Calculated properties

## cadmium tin sulfide (Cd$_{4}$SnS$_{5}$) (I4/mmm, No. 139)
PET-MAD-S 1.6 (machine-learned potential) results
remark: without LO-TO splitting
top optical phonon: 276 cm⁻¹